PET-MAD-S 1.6 (machine-learned potential) gives Hf4TaN5 in I4/mmm a lowest optical phonon at the zone centre (negative if imaginary) of 50.66 cm⁻¹.
PET-OMAD-S (machine-learned potential) predicts that Zr<sub>4</sub>CN<sub>3</sub> in R-3m, No. 166 (+1.5% biaxial strain parallel to (10-10), zero out-of-plane strain) has an energy relative to the unstrained cell of 9.018 meV/atom and a mean in-plane stress, positive in tension of 7.802 GPa.